First-principles data

LiPaUO6 (Pbcn) was studied in HSE06 hybrid DFT, where its computed smallest direct gap equals 3.64 eV and its theoretical density equals 8.76 g/cm^3.
Within r²SCAN+U+rVV10, monoclinic SnCrF7 (P21) is found to have a theoretical density of 4.69 g/cm^3 and a ΔE vs. competing phases of 27 meV atom⁻¹.
rhombohedral Al3Zn5Cu2Ni8Ta2 (R-3m) was studied in r2SCAN meta-GGA, where its elastic shear modulus equals 45 GPa and its Young modulus equals 124 GPa.
Within r2SCAN meta-GGA, monoclinic ZnAl2S4 (zinc thioaluminate) (Cc) is found to have a total magnetic moment per atom of 0.00 μB/atom.
Within PBEsol+DMFT at 600 K with a fixed double counting, paramagnetic, monoclinic Co3CrZr4As4 (Pm) (double counting: fixed, bands: pbesol, kelvin: 600) is found to have a PM-state E_gap (DMFT) of 0.0 eV, a largest persistent on-site moment along one axis in the paramagnetic DMFT solution of 1.86 μ_B and a largest unscreened (instantaneous) local moment along one axis within DMFT of 2.65 μ_B.
In the lab, Si0.5Ge0.5 (alloy, amorphous) shows an optical gap of 1.43 eV (film, hydrogenated a-Si,Ge:H, about 50 at.% Ge, magnetron sputtered, Tauc plot). zinc-blende GeSi was studied in HSE06, with r²SCAN's spin-orbit correction, where its computed absorber band gap in the cell equals 1.04 eV.
Within r²SCAN+rVV10, trigonal Ge2Te3 (P-31m) is found to have a total magnetic moment per atom of 0.00 μB/atom.
monoclinic ZrGe2N4 (P21/m) was studied in r2SCAN meta-GGA, where its theoretical density equals 5.36 g/cm^3, its ΔE vs. competing phases equals 64 meV atom⁻¹ and its cohesive energy (E_coh) equals 5.31 eV/atom.